First-principles data

| formula | space group | theory | energy at which direct absorption first reaches 1 per micrometre [eV] | calculated absorption threshold measured from the band-gap energy [eV] | energy at which direct absorption first reaches 10 per micrometre [eV] | direct absorption coefficient at 589 nm [per μm] | maximum theoretical PV efficiency for a 0.5-micrometer-thick absorber (direct absorption only) [%] |
|---|---|---|---|---|---|---|---|
| LiUBr6 | C2/c | r2SCAN+rVV10 shifted to the HSE06 gap | 3.44 | 0.50 | 3.57 | 0.00 | 1.8 |
| PbCuVO4(OH) | Pnma | r2SCAN shifted to the HSE06 gap | 3.70 | 0.02 | 3.79 | 0.00 | 0.5 |
| RbPbLaCl6 | P-31c | r2SCAN shifted to the HSE06 gap with spin–orbit coupling | 5.39 | 0.08 | 5.39 | 0.00 | 0.0 |
| Li2Sn(BO3)2 | P-3, No. 147 | r2SCAN+rVV10 shifted to the HSE06 gap | 6.13 | 0.39 | 6.92 | 0.00 | 0.0 |
| ScTc2O8Cl | P-3m1, No. 164 | r2SCAN shifted to the HSE06 gap | 3.18 | 0.33 | 3.28 | 0.00 | 2.6 |
| thallium uranium chloride Tl2UCl6 | P21/c, No. 14 | r2SCAN+U shifted to the HSE06 gap | 4.50 | 1.23 | 5.12 | 0.00 | 0.2 |
| gallium monoxide (GaO) | Imm2, No. 44 | r2SCAN shifted to the HSE06 gap | 2.86 | 0.05 | 4.62 | 0.00 | 5.9 |
| K2SrHfH8 | I-4 | r2SCAN shifted to the HSE06 gap | 3.40 | 0.13 | 4.23 | 0.00 | 1.6 |
| CsUO3F | P21/m | r2SCAN shifted to the HSE06 gap with spin–orbit coupling | 3.65 | 0.08 | 3.99 | 0.00 | 0.7 |
| C19H20O4 | P1 | r2SCAN+rVV10 shifted to the HSE06 gap | 5.01 | 0.04 | 5.31 | 0.00 | 0.0 |
| potassium niobium fluoride K3NbF8 | P63mc, No. 186 | r2SCAN shifted to the HSE06 gap | 5.41 | 0.51 | 7.74 | 0.00 | 0.0 |
| sodium lithium cerium chloride NaLi2CeCl6 | R3, No. 146 | r2SCAN+U shifted to the HSE06 gap | 6.38 | 1.53 | 7.73 | 0.00 | 0.0 |
| radium palladium fluoride RaPdF6 | R-3m, No. 166 | r2SCAN shifted to the HSE06 gap | 4.59 | 0.24 | 5.97 | 0.00 | 0.0 |
| calcium lanthanum tantalum oxide Ca2LaTaO6 | R-3, No. 148 | r2SCAN shifted to the HSE06 gap | 5.68 | 0.33 | 5.90 | 0.00 | 0.0 |
| calcium lanthanum tin oxide CaLa2SnO6 | R-3, No. 148 | r2SCAN shifted to the HSE06 gap | 6.13 | 0.34 | 6.30 | 0.00 | 0.0 |
| MgFeAl6Si2O12(BO3)2 | Pmc21, No. 26 | r2SCAN+U shifted to the HSE06 gap | 6.24 | 2.36 | 7.64 | 0.00 | 0.0 |
| C14H14ClNO5 | P21 | r2SCAN+rVV10 shifted to the HSE06 gap | 4.26 | 1.20 | 4.47 | 0.00 | 0.5 |
| K(NH3)OH | C2/m, No. 12 | r2SCAN+rVV10 shifted to the HSE06 gap | 5.89 | 0.23 | 6.59 | 0.00 | 0.0 |
| cesium silver titanium fluoride CsAgTiF6 | P312, No. 149 | r2SCAN shifted to the HSE06 gap | 4.69 | 0.00 | 4.78 | 0.00 | 0.0 |
| Na2LuWO4(PO4) | Ibca, No. 73 | r2SCAN shifted to the HSE06 gap | 6.51 | 0.05 | 6.82 | 0.00 | 0.0 |
| sodium lithium bismuth bromide Na2LiBiBr6 | R3, No. 146 | r2SCAN+rVV10 shifted to the HSE06 gap | 4.34 | 0.06 | 4.45 | 0.00 | 0.0 |
| sodium thallium plutonium iodide NaTl2PuI6 | R3, No. 146 | r2SCAN+rVV10 shifted to the HSE06 gap | 3.02 | 0.28 | 4.95 | 0.00 | 2.5 |
| thallium cerium magnesium chloride TlCeMgCl6 | P-31c, No. 163 | r2SCAN+U shifted to the HSE06 gap | 6.22 | 1.40 | 7.87 | 0.00 | 0.0 |
| potassium scandium oxide K5ScO4 | Pmmn, No. 59 | r2SCAN shifted to the HSE06 gap | 4.53 | 0.91 | 4.96 | 0.00 | 0.0 |